Simulation summary

Cd2HgSeTe2 (P3m1) by hybrid DFT (HSE06) → calculated widest gap near the Fermi level 0.537 eV, calculated gap between filled and empty levels 0.537 eV
rhombohedral Sc₃CrS₆ (R-3, #148), Br-on-S substitution, doped with 16.7% bromine by HSEsol (remark: doubtful) → calculated widest gap near the Fermi level 1.706 eV
triclinic Al₆PAsSb₄ (P1, #1), Se-on-P substitution, 1/4 substitution by DFT (LDA) → calculated widest gap near the Fermi level 0.707 eV, calculated gap between filled and empty levels 0.000 eV
triclinic magnesium pyrosulfate (MgS₂O₇) (P-1, #2), Se-on-S substitution (4-fold site), 1/8 substitution by HISS → calculated widest gap near the Fermi level 7.938 eV, calculated gap between filled and empty levels 7.938 eV
triclinic La₂W₂O₉, Na-on-La substitution (site 1 of 2), 1/4 substitution by hybrid DFT (HSE06) → calculated widest gap near the Fermi level 2.312 eV, calculated gap between filled and empty levels 2.266 eV, net spin moment of the cell 0.000 μB, largest spin moment on one atom 0.785 μB
Cd7ZnSe5Te3 (Pm), P substituting for Se (site 2 of 5), 1 in 10 by DFT (r2SCAN) (remark: doubtful: the moment doesn't fit the electron count, so bands are partly filled on this k-mesh) → calculated widest gap near the Fermi level 0.758 eV, calculated gap between filled and empty levels 0.000 eV
HgO (P3221) by DFT (LDA) → calculated widest gap near the Fermi level 1.254 eV, calculated gap between filled and empty levels 1.254 eV [expt.: HgO (montroydite, Pnma): band gap = 1.9 eV]
FeBi2HfO6 (P21/c) by r²SCAN+rVV10 → calculated widest gap near the Fermi level 1.227 eV, calculated gap between filled and empty levels 0.868 eV
CoFeNiO4 (Imma) by HISS → calculated widest gap near the Fermi level 3.023 eV, calculated gap between filled and empty levels 3.023 eV, largest spin moment on one atom 4.051 μB
tetragonal MgHgSn₂As₄ (I-4, #82), Pb-on-Sn substitution (site 1 of 2), 1/8 substitution by hybrid DFT (HSE06) → calculated widest gap near the Fermi level 0.260 eV, calculated gap between filled and empty levels 0.260 eV
RbNaS (P4/nmm), Ag substituting for Na, 1 in 8 by hybrid DFT (HSE06) → calculated widest gap near the Fermi level 3.066 eV, calculated gap between filled and empty levels 3.066 eV
orthorhombic Rb₂Zn₃S₄ (Ibam, #72), Te-on-S substitution, 1/16 substitution by M08-SO → calculated widest gap near the Fermi level 5.049 eV, calculated gap between filled and empty levels 5.049 eV